Calculated properties

Within diffusion Monte Carlo on cohesion (with LDA's fixed nodes), AsO5Sb (No. 15) is found to have an atomisation energy per atom calculated with diffusion QMC of 4.30 eV/atom.
Within diffusion Monte Carlo on cohesion (with LDA's fixed nodes), I6Na2Te (No. 149) is found to have an atomisation energy per atom calculated with diffusion QMC of 2.09 eV/atom.
Within diffusion Monte Carlo on cohesion (with LDA's fixed nodes), Al2As4Ca3 (No. 12) is found to have an atomisation energy per atom calculated with diffusion QMC of 3.80 eV/atom.
orthorhombic CKN (No. 59) was studied in diffusion Monte Carlo on cohesion (with LDA's fixed nodes), where its atomisation energy per atom calculated with diffusion QMC equals 4.85 eV/atom.